DFT results

Formula & Symmetry & Case & Method & Result \\
\hline
Cd$_{4}$GeTe$_{5}$ & #166 & - & SevenNet-l3i5 (machine-learned potential) & E$_{f}$ -0.24 eV atom⁻¹ \\
WMo$_{2}$Ni$_{2}$ & #107 & uniaxially strained by -2.4% along [001] & r2SCAN+rVV10 & density of states N(E) averaged over approximately E$_{F}$ ± 0.2 eV 0.303 states/eV per atom \\